DFT results

[DD-RSH-CAM] bixbyite In2O3 (Ia-3), interstitial Mg: distance from the Mg atom to its nearest neighbour, O (charge +2) = 2.10 Å
[HSE06] cubic SrTiO3 (Pm-3m), interstitial Mg: distance from the Mg atom to its nearest neighbour, O (charge +2) = 1.91 Å
[r²SCAN] baddeleyite (ZrO2), Mg_Zr: distance from the Mg atom to its nearest neighbour, O (charge 0) = 2.05 Å, displacement of the Mg atom from the lattice site (charge 0) = 0.24 Å
[DD-RSH-CAM] zircon-type ZrSiO4, Mg_Zr (remark: this charge state isn't settled): distance from the Mg atom to its nearest neighbour, O (charge +2) = 1.86 Å, displacement of the Mg atom from the lattice site (charge +2) = 0.55 Å, distance from the Mg atom to its nearest neighbour, O (charge +1) = 1.87 Å, displacement of the Mg atom from the lattice site (charge +1) = 0.41 Å, distance from the Mg atom to its nearest neighbour, O (charge 0) = 2.01 Å, displacement of the Mg atom from the lattice site (charge 0) = 0.34 Å
[HSE06] α-SnO (No. 129), Mg_i: distance from the Mg atom to its nearest neighbour, O (charge +2) = 1.97 Å, distance from the Mg atom to its nearest neighbour, O (charge +1) = 1.99 Å, distance from the Mg atom to its nearest neighbour, O (charge 0) = 2.00 Å
[HSE06] rhombohedral YOF (No. 166), Mg_i (remark: this charge state isn't settled): distance from the Mg atom to its nearest neighbour, O (charge +2) = 2.09 Å, distance from the Mg atom to its nearest neighbour, O (charge 0) = 2.08 Å
[HSE06] wurtzite BeO (No. 186), Mg_i (remark: the guest may have taken a host atom's site): distance from the Mg atom to its nearest neighbour, O (charge 0) = 1.88 Å
[r²SCAN] HfZrO4 (No. 2), Mg_i, an ordered alloy: distance from the Mg atom to its nearest neighbour, O (charge +1) = 1.92 Å